Simulation summary

Crystal, Symmetry, Case, Theory, Theoretical minimum vertical band gap [eV]
Cd₃ZnTe₃S, Pmm2, -1% axial strain in the [001] direction, LDA, 0.212